{"compound": "SrMnSb2 (101)", "space_group": "No. 129", "system": "8.1 Å film", "method": "HSEsol", "remark": "not the ground state", "density of states within about 0.2 eV of the Fermi level [states/eV per atom]": 0.288, "spin polarisation near the Fermi level [%]": 3.58, "largest spin moment on one atom [μB]": 3.760}